DFT results

the intermetallic Nb₇Rh₆ (101̄1) surface in No. 166 (8.9 Å thick film) was studied in DFT-PBEsol, where its calculated band gap equals 0.00 eV. Within DFT-HSE06, intermetallic Ca₂In₂Bi₃ in No. 12 is found to have a calculated band gap of 0.00 eV. the ordered Cd₀.₂Hg₀.₈S (010) surface in No. 8 (4.2 Å thick film) was studied in DFT-r2SCAN, where its calculated band gap equals 1.61 eV. Within r2SCAN+rVV10, titanium niobium germanide (Ti₃Nb₃Ge₄) in No. 38 is found to have a calculated band gap of 0.00 eV. A (110) surface slab of intermetallic Pd₈Cu (t_film ≈ 12 Å, surface ∥ parent {100}_cubic) was studied in mBEEF, where its calculated band gap equals 0.00 eV. intermetallic NbV₅W₄ in No. 123 was studied in HISS, where its calculated band gap equals 0.00 eV. The (112̄0) facet of thallium manganese tin chloride (Tl₂MnSnCl₆) in No. 148 (14.8 Å thick film) was studied in HSE12 (remark: not the ground state), where its calculated band gap equals 3.80 eV. intermetallic V₂Pt₃Pd in No. 65 was studied in DFT-HSE06, where its calculated band gap equals 0.00 eV.